At the r2SCAN level, Cu-doped Σ19 (116)[1-10] symmetric tilt grain boundary in bcc Mo (one solute per 0.61 nm² of boundary area) (remark: not checked against measurements) shows a FS segregation energy with the solute in its most stable site on either fracture surface, substitutional site in bulk Mo as zero (negative = bound) of -1.82 eV.